{"formula": "BY", "sg": "R3̄m, No. 166", "case": "Ga_B defect, 1 in 14", "xc": "r²SCAN", "density of states within about 0.4 eV of the Fermi level [states/eV per atom]": 0.692}
{"formula": "La8N2P4BiSb", "sg": "Amm2", "xc": "GGA-PBEsol", "density of states within about 0.4 eV of the Fermi level [states/eV per atom]": 0.222, "energy of mixing from La4NP2Bi and La4NP2Sb in the Cmcm structure [meV/atom]": 0.305}
{"formula": "VWPt6", "sg": "P-6m2", "case": "neutral V-on-Pt antisite (site 1 of 2), 24-atom cell", "xc": "r²SCAN", "density of states within about 0.4 eV of the Fermi level [states/eV per atom]": 0.787}
{"formula": "PPdSm", "sg": "P6₃/mmc, No. 194", "case": "Co_Pd defect, 1 in 8", "xc": "GGA-PBEsol", "remark": "doubtful", "density of states within about 0.4 eV of the Fermi level [states/eV per atom]": 2.590, "spin polarisation near the Fermi level [%]": 88.40, "net spin moment of the cell [μB]": 42.89, "largest spin moment on one atom [μB]": 5.475}